First-principles data

Calculations on K2BaMnBr6 in P-3m1 with PBEsol yield an electron effective mass m* of 1.65 mₑ. Calculations on Na2PdS2 (sodium palladium sulfide) in Immm, orthorhombic with r²SCAN+D3(BJ) (remark: doubtful) yield an electron effective mass m* of 0.42 mₑ. With HSE06, we obtain for Rb2CdZnP2 (rubidium cadmium zinc phosphide) in P-6m2, hexagonal an electron effective mass m* of 0.12 mₑ. With SOGGA, we obtain for Mg2Zn5Te7 (magnesium zinc telluride) in R3m, rhombohedral an electron effective mass m* of 0.11 mₑ. With mBJ, we obtain for ordered SrSe0.25Te0.75 in Cmmm, orthorhombic (remark: doubtful) an electron effective mass m* of 0.41 mₑ. Calculations on BeAg2GeSe4 in I-4 with PBEsol yield an electron effective mass m* of 0.09 mₑ. With TASK, we obtain for Cs3H4KO4 in P1, triclinic an electron effective mass m* of 0.72 mₑ. With LDA, we obtain for CuBi3O6 (copper bismuth oxide) in P2/m, monoclinic (remark: doubtful) an electron effective mass m* of 2.10 mₑ. Calculations on LiCdSb in P63mc with EV93 yield an electron effective mass m* of 0.05 mₑ. With SCAN+rVV10, we obtain for CaAg2Se2 (calcium silver selenide) in P-3m1, trigonal an electron effective mass m* of 0.13 mₑ. Calculations on Zn3Ga3Si2TaO14 in P321 with mTASK yield an electron effective mass m* of 0.37 mₑ. With r²SCAN, we obtain for Cd2Cl2P in C2/m, monoclinic an electron effective mass m* of 0.37 mₑ. Calculations on RbBeBr3 (rubidium beryllium bromide) in Cmc2_1, orthorhombic with PBEsol yield an electron effective mass m* of 0.35 mₑ. Calculations on Ca3PbS4 (calcium lead sulfide) in P4/mmm, tetragonal with LDA yield an electron effective mass m* of 0.16 mₑ. Calculations on Ca6ZrSe8 (calcium zirconium selenide) in Fm-3m, cubic with PBEsol yield an electron effective mass m* of 0.57 mₑ. Calculations on AgCr2BiBr8 (silver chromium bismuth bromide) in I422, tetragonal with r²SCAN+rVV10 (remark: not the ground state) yield an electron effective mass m* of 1.03 mₑ. With MS-B86bl, we obtain for BaSc2Te4 (barium scandium telluride) in Cccm, orthorhombic (remark: doubtful) an electron effective mass m* of 1.22 mₑ. Calculations on RbKNb2O6 (rubidium potassium niobium oxide) in I4mm, tetragonal with r²SCAN (remark: doubtful) yield an electron effective mass m* of 0.44 mₑ. With r²SCAN+D3(BJ), we obtain for Al5GaTe6 (aluminum gallium telluride) in Cm, monoclinic (remark: doubtful) an electron effective mass m* of 0.53 mₑ. With TASK, we obtain for K2CaPbBr6 (potassium calcium lead bromide) in R3, rhombohedral an electron effective mass m* of 1.28 mₑ. Calculations on Pt3S4Se2 in P3m1, trigonal with r²SCAN yield an electron effective mass m* of 0.26 mₑ. With LDA, we obtain for CsAlS2 in C2/c an electron effective mass m* of 0.31 mₑ. With SCAN, we obtain for Al3AsP2 in I-4m2, tetragonal (remark: doubtful) an electron effective mass m* of 0.33 mₑ. With HSE06+D3(BJ), we obtain for AsBi3Se2Te4 in Cm, monoclinic an electron effective mass m* of 0.13 mₑ.